DFT results

pseudomorphic Al on bare TaC(100)
functional: RPBE
remark: the same calculation in r2SCAN+rVV10 missed its lab check on wetting
formation energy per atom of monolayer 1 relative to the unstrained bulk metal (negative = wetting): 0.16 eV
energy change per atom on transferring metal from its unstrained bulk to monolayer 2: 0.02 eV
energy change per atom on transferring metal from its unstrained bulk to monolayer 3: 0.22 eV
areal energy cost of depositing the first monolayer from the bulk metal (negative if favorable): 0.25 J/m2
first-layer binding energy per atom with respect to isolated gas-phase atoms (positive if bound): 3.00 eV

pseudomorphic Ir overlayer on clean TaC(100)
functional: r²SCAN+rVV10
remark: this method missed its lab check on wetting
formation energy per atom of monolayer 1 relative to the unstrained bulk metal (negative = wetting): 1.04 eV
energy change per atom on transferring metal from its unstrained bulk to monolayer 2: 0.86 eV
energy change per atom on transferring metal from its unstrained bulk to monolayer 3: 0.11 eV
areal energy cost of depositing the first monolayer from the bulk metal (negative if favorable): 1.68 J/m2
first-layer binding energy per atom with respect to isolated gas-phase atoms (positive if bound): 6.54 eV

pseudomorphic Ag on Ir(100)
functional: GGA-PBEsol
remark: the same calculation in r2SCAN+rVV10 missed its lab check on wetting
formation energy per atom of monolayer 1 relative to the unstrained bulk metal (negative = wetting): -0.53 eV
energy change per atom on transferring metal from its unstrained bulk to monolayer 2: 0.00 eV
energy change per atom on transferring metal from its unstrained bulk to monolayer 3: 0.03 eV
areal energy cost of depositing the first monolayer from the bulk metal (negative if favorable): -1.15 J/m2
first-layer binding energy per atom with respect to isolated gas-phase atoms (positive if bound): 3.61 eV
overlayer-to-subsurface energy difference per atom, E_sub − E_surf, for the first ML capped by one substrate layer: 1.68 eV

fully strained (unrelaxed in-plane) epitaxial V layer on Ir(111)
functional: rev-vdW-DF2
remark: the same calculation in r2SCAN+rVV10 missed its lab check on wetting
formation energy per atom of monolayer 1 relative to the unstrained bulk metal (negative = wetting): -0.22 eV
energy change per atom on transferring metal from its unstrained bulk to monolayer 2: -0.15 eV
energy change per atom on transferring metal from its unstrained bulk to monolayer 3: 0.08 eV
areal energy cost of depositing the first monolayer from the bulk metal (negative if favorable): -0.54 J/m2
overlayer-to-subsurface energy difference per atom, E_sub − E_surf, for the first ML capped by one substrate layer: -1.16 eV